- In₂TeS, sheet: GGA-PBE electron affinity 4.37 eV
- orthorhombic AlGa₂As₂Sb (010) surface (Imm2), 10.3 Å thick film: HSEsol electron affinity 4.15 eV